Compound; Symmetry; Functional; Result
Cu2SiO3; P21, #4; r²SCAN; "density ρ 4.30 g cm⁻³; ΔE vs. competing phases 49 meV/atom; cohesive energy per atom 5.22 eV/atom"
Co2VSi; Fm-3m; r²SCAN; "density ρ 7.34 g cm⁻³; ΔE vs. competing phases -54 meV/atom; cohesive energy per atom 5.15 eV/atom; density of states at the Fermi energy 0.66 per eV per atom"